We ran r²SCAN on CaLaNS (R3m, rhombohedral) and found that its mean Bader effective charge Q<sub>B</sub> of Ca is 1.49 e, its mean Bader effective charge Q<sub>B</sub> of La is 1.82 e, its mean Bader effective charge Q<sub>B</sub> of N is -1.87 e and its mean Bader effective charge Q<sub>B</sub> of S is -1.44 e.